Crystal  Symmetry  System  Functional  Remark  Result
Mg2Sn3Ge3O8  Pm  -  PBE  doubtful: it includes the strain energy of another functional's geometry  E_f -1.45 eV atom⁻¹
Pb2 Rh3 Se2  R-3m  aluminum dopant on a lead site (AlPb) (6-fold site), 1/8 substitution  PBEsol  -  substitution energy -0.48 eV
LaTaN2O  Fmmm  Si substituting for N (6-fold site), 1 in 12  PBEsol  -  substitution energy 5.86 eV
Ba1 S1 Te2  P-42_1m  -  PBEsol  -  cell volume per atom 31.4 Å³ per atom
C1 N2 Nb3  R32  -  PBE  -  DOS within ~0.4 eV of EF 0.392 states/eV per atom
(010)-oriented Ge2 N2 O1 surface  Cmc2_1  11.6 Å thick film  PBEsol  -  valence band maximum below the vacuum level 6.66 eV
ordered Mg0.5Zn0.5O  P3m1  tin dopant on a zinc site (SnZn) (site 3 of 4), 1/12 substitution  r2SCAN  -  lattice constant a 3.270 Å; length of lattice vector c 20.80 Å; average distance from the dopant site to its 4 nearest neighbors 2.281 Å; volumetric strain based on volume per atom 1.959 %
anhydrite (CaSO4)  Cmcm  neutral Ca vacancy, 48-atom cell, from the pure elements  r²SCAN+rVV10  -  formation energy E_f 12.34 eV
(100)-oriented ordered PbS0.5Se0.5 surface  Pmn2_1  8.6 Å thick film  PBEsol  -  specific surface energy 0.33 J m⁻²
In1 Sb1 Te3  R3m  freestanding sheet, 2-layer-thick film  PBE+D3(BJ)  -  calculated VBM–CBM gap 0.00 eV
Cu  Fm-3m  neutral Cu vacancy, 27-atom cell  r2SCAN  -  average outward displacement of the defect's nearest neighbors -0.024 Å; maximum atomic displacement in the host lattice 0.024 Å
SnSi2Ge3  P3m1  -  PBEsol  without LO-TO splitting  highest optical phonon frequency at Γ 389 1/cm